Calculated properties

According to DFT (PBEsol), a neutral Pt vacancy in Cu₃Pt₂ (P4₂/m) (40-atom cell, Cu-rich growth conditions) has an energy of formation of 1.2 eV.
At the vdW-DF3-opt2 level, a neutral Sn vacancy in ordered Si₀.₅Ge₀.₂₅Sn₀.₂₅ (Ama2) (pure-element reservoirs, 32-atom supercell) (remark: doubtful: it includes the strain energy of another functional's geometry) shows an energy of formation of -0.1 eV.
According to DFT (r2SCAN), a neutral Ag vacancy (next to 6 Ag and 8 Sc) in Sc3CoAg2 (Cmmm) (36-atom cell, from the pure elements) has an energy of formation of 1.4 eV.
At the DFT (PBEsol) level, a neutral Ni vacancy (site 1 of 3) in Cr3Ni5 (Cmmm) (32-atom cell, Ni-rich) (remark: doubtful) shows an energy of formation of 1.9 eV.
At the r2SCAN+D3(BJ)-ATM level, a neutral O vacancy (3-fold site) in CdO₆SnW (P4₂nm) (pure-element reservoirs, 36-atom supercell) shows an energy of formation of 3.6 eV.
According to PET-OMat-S (machine-learned potential), a neutral Cu interstitial in Cd2HgSe3 (Cm) (30-atom cell, from the pure elements) has an energy of formation of 0.9 eV.
At the DFT (PBEsol) level, a neutral vanadium vacancy in Cr₂GeSe₆V (R3) (pure-element reservoirs, 40-atom supercell) shows an energy of formation of 2.3 eV.
According to r2SCAN+D4, a neutral interstitial H atom in ordered AlP₀.₈₇₅As₀.₁₂₅ (Pm) (pure-element reservoirs, 32-atom supercell) (remark: doubtful) has an energy of formation of 2.1 eV.
At the hybrid DFT (HSE06) level, a neutral Al-on-P antisite (site 2 of 4) in ordered Ga₀.₂Al₀.₈P₀.₈As₀.₂ (Cm) (pure-element reservoirs, 30-atom supercell) (remark: doubtful: it includes the strain energy of another functional's geometry) shows an energy of formation of 4.8 eV.
According to DFT (r2SCAN), a neutral H vacancy in BiHSrZn (P3m1) (pure-element reservoirs, 36-atom supercell) (remark: doubtful) has an energy of formation of 0.8 eV.
According to PET-OMat-S (machine-learned potential), a neutral Ba vacancy in Ba₃IrNaO₆ (R3̄c) (pure-element reservoirs, 44-atom supercell) has an energy of formation of 4.9 eV.
At the DFT (PBEsol) level, a neutral Ta vacancy (next to 12 Co, 2 Nb and 2 Ta) in TiTa2NbCo8 (Pmm2) (24-atom cell, from the pure elements) shows an energy of formation of 2.8 eV.
At the DFT (PBEsol) level, a neutral Ag vacancy in Pt3Ag2 (R-3m) (35-atom cell, Pt-rich) shows an energy of formation of 1.0 eV.
According to MACE-MPA-0 (machine-learned potential), a neutral Ir vacancy (site 3 of 3) in ordered LaIr₂As₀.₅P₁.₅ (P4̄m2) (pure-element reservoirs, 30-atom supercell) has an energy of formation of 1.3 eV.
At the DFT (PBEsol) level, a neutral Te-on-Pb antisite (next to 6 Se) in ordered PbS₀.₁₂₅Se₀.₇₅Te₀.₁₂₅ (Cmmm) (pure-element reservoirs, 32-atom supercell) shows an energy of formation of 2.1 eV.
According to mBEEF, a neutral Te-on-S antisite (next to 4 Cd) in ordered Cd₀.₇₅Zn₀.₂₅S₀.₇₅Te₀.₂₅ (P3m1) (pure-element reservoirs, 32-atom supercell) (remark: doubtful: it includes the strain energy of another functional's geometry) has an energy of formation of 0.8 eV.
At the DFT (r2SCAN) level, a neutral N vacancy in Al₂C₂NTi₅ (R3̄m) (pure-element reservoirs, 40-atom supercell) shows an energy of formation of 5.0 eV.
According to DFT (LDA), a neutral N vacancy (site 3 of 3) in B₃N₂P (C222) (pure-element reservoirs, 24-atom supercell) (remark: doubtful: it includes the strain energy of another functional's geometry) has an energy of formation of 5.0 eV.
According to PET-OMat-S (machine-learned potential), a neutral Si vacancy (site 3 of 7) in Ge₅Si₇ (Pm) (24-atom cell, Si-rich growth conditions) has an energy of formation of 2.4 eV.
According to DFT (r2SCAN), a neutral Pt-on-Mg antisite in Mg3Y3IrPt2 (P31m) (27-atom cell, from the pure elements) has an energy of formation of -0.6 eV.
At the hybrid DFT (HSE06) level, a neutral Ga-on-Pd antisite in CaRuPd2Ga4 (R-3m) (32-atom cell, from the pure elements) (remark: doubtful: it includes the strain energy of another functional's geometry) shows an energy of formation of 1.1 eV.
According to hybrid DFT (HSE06), a neutral Cu-on-Ni antisite in Y2Ni2Cu3 (C2/m) (28-atom cell, from the pure elements) (remark: doubtful: it includes the strain energy of another functional's geometry) has an energy of formation of 0.2 eV.
At the DFT (LDA) level, a neutral As-on-Sb antisite (next to 4 Ga) in Ga3AlAs2Sb2 (Pm) (32-atom cell, from the pure elements) (remark: doubtful: it includes the strain energy of another functional's geometry) shows an energy of formation of -0.3 eV.
At the DFT (r2SCAN) level, a neutral Bi interstitial in PtPd9Bi2 (P4/mmm) (24-atom cell, from the pure elements) (remark: doubtful: the cell, or its vacuum, may be too small for this result) shows an energy of formation of 3.1 eV.
According to hybrid DFT (HSE06), a neutral Ga self-interstitial in ordered In₀.₇₅Ga₀.₂₅As (Pmm2) (pure-element reservoirs, 32-atom supercell) (remark: doubtful: it includes the strain energy of another functional's geometry) has an energy of formation of 2.7 eV.
According to DFT (PBEsol), a neutral Ti vacancy (15-fold site) in Ga₃Nb₃Sb₃Ti₇ (P6̄2m) (pure-element reservoirs, 32-atom supercell) has an energy of formation of 1.8 eV.
According to hybrid DFT (HSE06), a neutral Cr vacancy in TaWCr2 (Fm-3m) (32-atom cell, from the pure elements) (remark: doubtful: it includes the strain energy of another functional's geometry) has an energy of formation of 2.0 eV.
According to DFT (PBEsol), a neutral Mg-on-Ru antisite (4-fold site) in As₄MgRu₆ (P6̄m2) (pure-element reservoirs, 33-atom supercell) has an energy of formation of 0.0 eV.
At the r2SCAN+rVV10 level, a neutral interstitial O atom in Ru₂SnZr (P4/mmm) (pure-element reservoirs, 32-atom supercell) shows an energy of formation of -0.9 eV.
According to DFT (r2SCAN), a neutral In vacancy (site 2 of 2) in CuIn₄Pd₁₅ (P4/mmm) (pure-element reservoirs, 40-atom supercell) has an energy of formation of 3.4 eV.
According to hybrid DFT (HSE06), a neutral Al-on-Cu antisite (site 2 of 2) in Ti2RhPtCu2Al2 (P-4m2) (32-atom cell, from the pure elements) (remark: doubtful: it includes the strain energy of another functional's geometry) has an energy of formation of -0.4 eV.
At the DFT (PBEsol) level, a neutral Ca vacancy (20-fold site) in Ca₃PtZn₈ (R3̄m) (pure-element reservoirs, 48-atom supercell) shows an energy of formation of 2.3 eV.